crystal  symmetry  case  theory  remark  ΔE_sub [eV]
purple plague (AuAl2)  -  nickel substituting for aluminum, 1 in every 16 substituted  DFT-LDA  doubtful: it includes the strain energy of another functional's geometry  1.45
CdZn5S2Se4  P1, No. 1  indium substituting for zinc (site 5 of 5), 1 in every 10 substituted  DFT (PBEsol)  -  1.28
baddeleyite-type TiO2  -  copper substituting for titanium, 1 in every 8 substituted  HSE06 hybrid DFT  doubtful: it includes the strain energy of another functional's geometry  11.16
2H-WTe2  -  calcium substituting for tungsten, 1 in every 8 substituted  rVV10  -  -0.35
Hf2ZrRhAu2Al3  Amm2, No. 38  scandium substituting for zirconium, 1 in every 4 substituted  rMS-RPBEl  doubtful: it includes the strain energy of another functional's geometry  -0.04
rocksalt PbSe  Fm-3m, No. 225  phosphorus substituting for lead, 1 in every 16 substituted  AM05  doubtful: it includes the strain energy of another functional's geometry  2.57
pilsenite (Bi4Te3)  -  lead substituting for bismuth (6-fold site), 1 in every 16 substituted  r2SCAN+rVV10  -  -0.45
1T-TiSe2  -  cadmium substituting for titanium, 1 in every 9 substituted  HSE06+D3(BJ)  -  4.35
Al6C3N2  R-3m, No. 166  cadmium substituting for aluminum (next to 1 C and 3 N), 1 in every 18 substituted  rMS-RPBEl  doubtful: it includes the strain energy of another functional's geometry  3.14
SrPdP  P63/mmc  As substituting for P, 1 in 8  optB88-vdW  doubtful: it includes the strain energy of another functional's geometry  0.20
YCd2SbO6  R3  P substituting for Sb, 1 in 4  HSE06 hybrid DFT  -  -0.50
HfTaMn2  P4/mmm, No. 123  zirconium substituting for hafnium, 1 in every 8 substituted  MACE-MPA-0 (machine-learned potential)  -  0.31
In5GaP3As3  Pmm2, No. 25  tellurium substituting for phosphorus (site 3 of 3), 1 in every 6 substituted  DFT (PBEsol)  doubtful  0.58
BaMgAl3  I-4m2, No. 119  lithium substituting for magnesium, 1 in every 9 substituted  DFT-LDA  doubtful: it includes the strain energy of another functional's geometry  0.14
GaAl7Sb8  P3m1  Sn substituting for Al (site 3 of 7), 1 in 21  r2SCAN meta-GGA  -  1.24
Cd2Hg3Zn2Te7  P1, No. 1  gallium substituting for mercury (site 3 of 3), 1 in every 6 substituted  HSE06 hybrid DFT  doubtful: it includes the strain energy of another functional's geometry  0.57
Zr3Mo3N4  R32, No. 155  tungsten substituting for zirconium, 1 in every 12 substituted  MACE-MPA-0 (machine-learned potential)  -  1.99
InGaZnO4  R3m, No. 160  beryllium substituting for zinc, 1 in every 7 substituted  HSE06 hybrid DFT  doubtful: it includes the strain energy of another functional's geometry  -1.75
MgLa4N  P-1, No. 2  oxygen substituting for nitrogen, 1 in every 6 substituted  BEEF-vdW  doubtful: it includes the strain energy of another functional's geometry  -2.88
Fe5Ga  C2/m, No. 12  zinc substituting for gallium, 1 in every 4 substituted  MACE-MPA-0 (machine-learned potential)  -  0.58
chalcopyrite ZnSnAs2  I-42d  Ge substituting for Zn, 1 in 8  SevenNet-0 (machine-learned potential)  -  0.58
CoPt2Ni2  I4mm  Au substituting for Pt (next to 4 Co, 4 Ni and 4 Pt), 1 in 10  MACE-MPA-0 (machine-learned potential)  -  0.67
Rb2TeO4  I4/mmm, No. 139  fluorine substituting for oxygen (next to 2 Te), 1 in every 20 substituted  r2SCAN meta-GGA  -  -0.90
Ta4Al2CN  P-3m1, No. 164  phosphorus substituting for nitrogen, 1 in every 4 substituted  MACE-MPA-0 (machine-learned potential)  -  2.00